First-principles data

With r2SCAN+rVV10, we obtain for triclinic C$_{32}$H$_{26}$O$_6$ (P$\bar{1}$, No. 2) a hole effective mass at 8° from the a axis of 2.1 mₑ, an effective mass of holes at 22° to the ac-plane normal of 12 mₑ and an effective mass of holes in a direction inclined at 11° to [011] of 25 mₑ.